compound, space group, case, theory, remark, result, experiment
Ag2TeBr6, R-3, R-3 order with 33% unlike pairs, r2SCAN+D3(BJ), -, mass density 5.577 g/cm3; average distance from each atom to its closest neighbor 2.827 Å; lattice parameter a 7.213 Å; c-axis length 32.62 Å, -
Mn3Sb, No. 63, -, r2SCAN, -, mass density 6.534 g/cm3; average distance from each atom to its closest neighbor 2.769 Å; lattice parameter a 4.071 Å; unit-cell parameter b 17.64 Å; c-axis length 4.057 Å; average of the 9 shortest interatomic distances from the Sb site 2.865 Å, -
Y2SnGeO7, No. 8, -, HSE06, -, mass density 4.872 g/cm3; average distance from each atom to its closest neighbor 1.898 Å; lattice parameter a 6.851 Å; unit-cell parameter b 9.353 Å; c-axis length 5.223 Å; lattice parameter β (conventional cell) 101.5 degrees, -
YMn2PbSi, No. 107, -, PBEsol, not the ground state, mass density 8.021 g/cm3; average distance from each atom to its closest neighbor 2.530 Å; lattice parameter a 3.929 Å; c-axis length 11.64 Å; average of the 5 shortest interatomic distances from the Pb site 2.681 Å, -
LaCu2Ga, No. 194, -, r2SCAN, -, mass density 7.150 g/cm3; average distance from each atom to its closest neighbor 2.613 Å; lattice parameter a 4.228 Å; c-axis length 10.07 Å; average of the 11 shortest interatomic distances from the Cu site 2.904 Å, -
VFe, No. 129, -, r2SCAN, doubtful, mass density 7.159 g/cm3; average distance from each atom to its closest neighbor 2.501 Å; lattice parameter a 2.920 Å; c-axis length 5.810 Å; average of the 14 shortest interatomic distances from the Fe site 2.680 Å, -
MgHg4Se2Te3, No. 160, -, r2SCAN, -, mass density 6.923 g/cm3; average distance from each atom to its closest neighbor 2.746 Å; lattice parameter a 4.534 Å; c-axis length 55.27 Å; average of the 4 shortest interatomic distances from the Hg site 2.772 Å, -
TaW2Ti4Nb2, C2/m, -, r2SCAN, -, mass density 10.07 g/cm3; average distance from each atom to its closest neighbor 2.735 Å; lattice parameter a 13.36 Å; unit-cell parameter b 4.579 Å; c-axis length 5.375 Å; lattice parameter β (conventional cell) 111.8 degrees, -
lithium metaarsenite, No. 129, -, PBEsol, -, mass density 4.292 g/cm3; average distance from each atom to its closest neighbor 1.905 Å; lattice parameter a 3.168 Å; c-axis length 8.777 Å; d_avg (As site to first-shell neighbours) 1.759 Å, -
SnGe2C4Si, No. 121, -, HSE06, -, mass density 5.738 g/cm3; average distance from each atom to its closest neighbor 1.945 Å, -
Ta2Co2AlAs, Pmm2, -, HSE06, -, mass density 10.71 g/cm3; average distance from each atom to its closest neighbor 2.437 Å, -
SbGaO2S, No. 99, -, PBEsol, -, mass density 5.540 g/cm3; average distance from each atom to its closest neighbor 2.097 Å; lattice parameter a 3.722 Å; c-axis length 5.530 Å; average of the 4 shortest interatomic distances from the Sb site 2.276 Å, -
Fr3CuAg2P2, No. 12, -, HSE06, -, mass density 6.368 g/cm3; average distance from each atom to its closest neighbor 2.873 Å; lattice parameter a 11.18 Å; unit-cell parameter b 6.625 Å; c-axis length 8.014 Å; lattice parameter β (conventional cell) 117.4 degrees, -
CsCl-type InSe, Pm-3m, -, r2SCAN, -, mass density 6.901 g/cm3; average distance from each atom to its closest neighbor 3.117 Å; lattice parameter a 3.599 Å; average of the 8 shortest interatomic distances from the Se site 3.117 Å, InSe (phase not stated): density = 5.55 g/cm³
Rn, No. 194, -, HSE06+D3, -, mass density 4.782 g/cm3; average distance from each atom to its closest neighbor 4.777 Å; lattice parameter a 4.777 Å; c-axis length 7.804 Å; average of the 12 shortest interatomic distances from the Rn site 4.777 Å, -
hafnium silicon selenide, No. 129, -, PBEsol, -, mass density 9.013 g/cm3; average distance from each atom to its closest neighbor 2.663 Å; lattice parameter a 3.583 Å; c-axis length 8.195 Å; average of the 9 shortest interatomic distances from the Hf site 2.772 Å, "density = 8.65 g/cm³ (tetragonal, X-ray density), a = 3.63, c = 8.32 Å (tetragonal)"
Al6P3AsSb2, No. 156, -, r2SCAN, -, mass density 3.349 g/cm3; average distance from each atom to its closest neighbor 2.434 Å; lattice parameter a 4.055 Å; c-axis length 19.96 Å; average of the 4 shortest interatomic distances from the Al site 2.491 Å, -
La4Ni6Rh2SiGe7, No. 121, -, r2SCAN, -, mass density 7.931 g/cm3; average distance from each atom to its closest neighbor 2.570 Å; lattice parameter a 5.909 Å; c-axis length 19.79 Å; average of the 4 shortest interatomic distances from the Rh site 2.466 Å, -
AgInSTe, No. 160, -, r2SCAN, -, mass density 5.389 g/cm3; average distance from each atom to its closest neighbor 2.631 Å; lattice parameter a 4.373 Å; c-axis length 21.34 Å; average of the 4 shortest interatomic distances from the Ag site 2.668 Å, -
Sn6PdSe2, No. 189, -, r2SCAN, -, mass density 7.039 g/cm3; average distance from each atom to its closest neighbor 2.919 Å; lattice parameter a 7.877 Å; c-axis length 4.288 Å; d_avg (Sn site to first-shell neighbours) 3.311 Å, -
Ta2TiO6, No. 8, -, r2SCAN, -, mass density 8.153 g/cm3; average distance from each atom to its closest neighbor 1.968 Å; lattice parameter a 9.047 Å; unit-cell parameter b 6.785 Å; c-axis length 7.414 Å; lattice parameter β (conventional cell) 115.1 degrees, -
AgTi7, No. 225, -, r2SCAN, -, mass density 5.313 g/cm3; average distance from each atom to its closest neighbor 2.903 Å; lattice parameter a 8.212 Å; average of the 12 shortest interatomic distances from the Ti site 2.903 Å, -
C4H9Cl2F3O3PTeSb, P21/c, -, r2SCAN+D3(BJ), -, mass density 2.722 g/cm3; average distance from each atom to its closest neighbor 1.449 Å; c-axis length 11.97 Å; lattice parameter β (conventional cell) 117.1 degrees; average of the 3 shortest interatomic distances from the Te site 2.023 Å, -
Cu2FeSiSe4, No. 31, -, PBEsol, not the ground state, mass density 5.339 g/cm3; average distance from each atom to its closest neighbor 2.340 Å; lattice parameter a 7.705 Å; unit-cell parameter b 6.655 Å; c-axis length 6.392 Å; average of the 4 shortest interatomic distances from the Fe site 2.398 Å, -